Q: What does MACE-MPA-0 (machine-learned potential) give for Zn5PbS2Se4 (space group No. 8)?
A: The volume is 24.8 Å³/atom.

Task: estimate the DFT-PBEsol result for CoIrNi (space group No. 156) (remark: doubtful).
Answer: volume 11.9 Å³/atom